Simulation summary

MgCd [Pmma] / phonons alone in r2SCAN, at 300 K / mean free path of conduction electrons at 300 K with the r2SCAN meta-GGA 21.7 nm
1H-CaAlSi [P-6m2, No. 187] / r²SCAN / ratio of the second-largest to the largest principal plasma energy 1 / color coordinate difference a* − b* -8
O12 P2 Pb1 Si1 Sn4 [Cc, No. 9] / r2SCAN+rVV10 / volume 16.1 A^3/atom
Ge2 I2 Te1 [R-3m, No. 166] / r2SCAN+D4 / formation energy from the elements -0.17 eV per atom
Ca2 F2 O1 [P-3m1, No. 164] / r²SCAN / volume 13.6 A^3/atom
Mg1 Na2 S4 Si1 [I-4, No. 82] / r²SCAN / volumetric mass density 2.03 g cm⁻³ / formation energy with respect to competing phases 25 meV per atom / E_coh 3.83 eV per atom
Al1 Au1 Ge1 Se4 [Pc, No. 7] / r²SCAN / formation energy from the elements -0.47 eV per atom
Li4Ge3Te6 [C2] / r²SCAN / ε_∞ 10.12
B1 C1 Ni1 Yb1 [P4/nmm, No. 129] / r²SCAN / formation energy from the elements -0.45 eV per atom
Cl2 S1 Zn2 [I-4m2, No. 119] / r2SCAN+D4 / magnetic moment 0.00 Bohr magnetons per atom
P3 Pt1 [Im-3, No. 204] / r²SCAN / magnetic moment 0.00 Bohr magnetons per atom
C2 Li1 Si1 [P-3m1, No. 164], gap: HSE06, wavelength: 589, thickness: 500 / r²SCAN / calculated Kane energy parameter of the lowest vertical band-to-band transition 5.43 eV
TeO2 [P212121] / HSE06 / calculated band gap 4.26 eV; vs experiment: TeO2 (amorphous): optical gap 3.79 eV (bulk glass)
Hf1 N2 Sr1 [P6_3/mmc, No. 194] / r2SCAN+rVV10 / electron effective mass for density of states calculations 0.78 m₀ / lightest principal electron mass 0.25 m₀ / heaviest principal electron mass 0.37 m₀ / vertical energy gap from the conduction band edge to the next band up 1.90 eV / m*_DOS,h 1.42 m₀ / hole effective mass in the lightest direction 0.32 m₀
I1 La1 S1 [R-3m, No. 166] / HSE06+D3 / calculated band gap 3.39 eV
Ir1 Sb1 Te1 [P2_13, No. 198] / r2SCAN+rVV10 / magnetic moment 0.00 Bohr magnetons per atom